{"compound": "CePd2Si2", "system": "(100) film, about 8 Å thick", "method": "PBEsol", "work function Φ [eV]": 3.97}
{"compound": "Ir8Rh", "system": "(100)-cut slab, around 8 Å thick, {110} surface in the parent cubic setting, substitutional Au on the outermost Ir sites", "method": "MS1", "work function Φ [eV]": 5.24}
{"compound": "β-Nb2C", "space_group": "P-31m", "system": "(10-10) surface, 15.6 Å film", "method": "rev-vdW-DF2", "work function Φ [eV]": 3.92}
{"compound": "hexagonal TaMoSi (10-10)", "space_group": "No. 189", "system": "11.9 Å thin film", "method": "rev-vdW-DF2", "work function Φ [eV]": 4.76}
{"compound": "rhombohedral Co4Cu (0001)", "space_group": "No. 166", "system": "10.1 Å thin film", "method": "r2SCAN", "work function Φ [eV]": 5.06}
{"compound": "tetragonal Ta3Pt4 (110)", "space_group": "No. 139", "system": "7.1 Å thin film", "method": "HSE06", "work function Φ [eV]": 4.83}
{"compound": "hexagonal Ti3Ir2Ge3 (10-10)", "space_group": "No. 189", "system": "6.1 Å thin film", "method": "LDA", "work function Φ [eV]": 4.79}
{"compound": "monoclinic FeAs4 (110)", "space_group": "No. 12", "system": "10.5 Å thin film", "method": "PBEsol", "work function Φ [eV]": 4.77}
{"compound": "Sc2RhPd", "space_group": "P4/mmm", "system": "(110) surface, 4.5 Å film", "method": "vdW-DF-cx", "work function Φ [eV]": 3.13}
{"compound": "orthorhombic MgTi4N5 (010)", "space_group": "No. 71", "system": "8.4 Å thin film", "method": "PBEsol", "work function Φ [eV]": 2.93}
{"compound": "tetragonal RuIrO4 (110)", "space_group": "No. 109", "system": "4.5 Å thin film", "method": "optPBE-vdW", "work function Φ [eV]": 5.96}
{"compound": "orthorhombic PtAg2Cu3 (110)", "space_group": "No. 47", "system": "6.6 Å thin film", "method": "HSE06", "work function Φ [eV]": 4.68}
{"compound": "Sr3Ca4", "system": "(101)-cut slab, around 9 Å thick, {710} surface in the parent cubic setting, substitutional La on the outermost Ca sites", "method": "HSE06", "remark": "doubtful: this k-mesh is coarse for a metal", "work function Φ [eV]": 2.70}
{"compound": "tetragonal Y2ZrAs3 (110)", "space_group": "No. 139", "system": "5.6 Å thin film", "method": "HSEsol", "work function Φ [eV]": 3.50}
{"compound": "Hf6CuAs2", "space_group": "P-62m", "system": "(10-10) surface, 6.3 Å film", "method": "PBEsol", "work function Φ [eV]": 3.96}
{"compound": "rhombohedral Ti (11-20)", "space_group": "No. 166", "system": "5.8 Å thin film", "method": "r2SCAN", "work function Φ [eV]": 3.28, "measured": "Ti (P63/mmc): work function 4.33 eV (clean surface in vacuum)"}
{"compound": "hexagonal Ru2CoCu (11-20)", "space_group": "No. 187", "system": "5.2 Å thin film", "method": "r2SCAN", "work function Φ [eV]": 4.43}
{"compound": "hexagonal Ti4RuAlN2 (11-20)", "space_group": "No. 187", "system": "7.3 Å thin film", "method": "PBEsol", "work function Φ [eV]": 3.50}
{"compound": "Mg2NiGa3", "system": "(010)-cut slab, film thickness ~8 Å, plane indexed on the ordered lattice, Li replacing the outermost Mg atoms", "method": "vdW-DF2", "work function Φ [eV]": 3.75}
{"compound": "hexagonal ScSe (11-20)", "space_group": "No. 187", "system": "5.4 Å thin film", "method": "PBEsol", "work function Φ [eV]": 3.32}
{"compound": "Pd6CuAl2", "space_group": "Fmmm", "system": "(001) surface, 18.2 Å film", "method": "PBEsol", "work function Φ [eV]": 4.90}
{"compound": "Mg2Pd3Sn", "space_group": "P-3m1", "system": "(11-20) surface, 11.3 Å film", "method": "HSE06", "work function Φ [eV]": 4.26}
{"compound": "LaAgInGa", "space_group": "F-43m", "system": "(110) surface, 12.6 Å film", "method": "LDA", "work function Φ [eV]": 4.07}
{"compound": "orthorhombic ScTe3", "space_group": "No. 63", "system": "nanosheet, 2-layer stack", "method": "TASK", "remark": "doubtful", "work function Φ [eV]": 4.50}
{"compound": "HfTi2C2", "space_group": "R-3m", "system": "(11-20) surface, 7.9 Å film", "method": "PBEsol", "work function Φ [eV]": 3.34}
{"compound": "tetragonal MgTi (101)", "space_group": "No. 129", "system": "16.4 Å thin film", "method": "PBEsol", "work function Φ [eV]": 3.65}
{"compound": "rhombohedral Li2IrCl6", "space_group": "No. 148", "system": "nanosheet, 2-layer stack", "method": "rVV10", "work function Φ [eV]": 7.05}
{"compound": "tetragonal ScCoFeGe2 (100)", "space_group": "No. 119", "system": "7.7 Å thin film", "method": "r2SCAN", "remark": "doubtful", "work function Φ [eV]": 4.43}
{"compound": "rhombohedral V3Cr3Ge2 (10-10)", "space_group": "No. 155", "system": "9.4 Å thin film", "method": "PBEsol", "work function Φ [eV]": 4.27}
{"compound": "TiV2", "space_group": "P63/mmc", "system": "(10-10) surface, 4.3 Å film", "method": "LDA", "work function Φ [eV]": 4.12}
{"compound": "Zr4NiGa", "space_group": "I422", "system": "(100) surface, 10.0 Å film", "method": "optB88-vdW", "work function Φ [eV]": 2.84}
{"compound": "hexagonal SrPtZn (11-20)", "space_group": "No. 187", "system": "6.5 Å thin film", "method": "HSE12s+SOC", "work function Φ [eV]": 3.25}